HSE06 run on interstitial H near the interface of orthorhombic Hf0.5Zr0.5O2(100) on amorphous SiO2, 1.8 Å into the amorphous SiO2 from interface 1, bonded to 1 O at charge +1, bonded to 1 Si at charge -1 (remark: one site in one model; a metastable level; the H stays a proton, with its electrons on the stack's own atoms; this method missed its lab check) finished: CTL (+1/0) relative to the o-Hf₀.₅Zr₀.₅O₂ VBM = 5.05 eV, (+1/0) transition level below the conduction band minimum of orthorhombic Hf₀.₅Zr₀.₅O₂ = 0.51 eV, (+1/0) charge transition level above the VBM of amorphous SiO₂ = 5.57 eV, (+1/0) charge transition level below the CBM of amorphous SiO₂ = 1.90 eV, CTL (0/-1) relative to the o-Hf₀.₅Zr₀.₅O₂ VBM = 2.34 eV, (0/-1) transition level below the conduction band minimum of orthorhombic Hf₀.₅Zr₀.₅O₂ = 3.23 eV